Computed values

Formula	Case	Method	Remark	out-of-plane distance between the interfacial atomic planes of layers 1 and 2 from the bottom [Å]	out-of-plane distance between the interfacial atomic planes of layers 2 and 3 from the bottom [Å]	out-of-plane distance between the interfacial atomic planes of layers 3 and 4 from the bottom [Å]	out-of-plane distance between the interfacial atomic planes of layers 4 and 5 from the bottom [Å]
5-layer stack of MoS2 in AbA BaB CbC BaB AbA stacking	sites lettered from the bottom, anions in capitals	rev-vdW-DF2	not checked against measurements	3.041	3.017	3.017	3.041
5-layer stack of WS2 in AbA BaB CbC BaB AbA stacking	sites lettered from the bottom, anions in capitals	DFT-LDA	not checked against measurements	2.948	2.942	2.942	2.948
5-layer stack of BN in Ab Bc Ca Ac Ba stacking	sites lettered from the bottom, anions in capitals	r2SCAN+rVV10	-	3.277	3.265	3.276	3.278
5-layer stack of WSe2 in AbA CaC AbA CaC AcA stacking	sites lettered from the bottom, anions in capitals	optB86b-vdW	not checked against measurements	3.199	3.198	3.198	3.188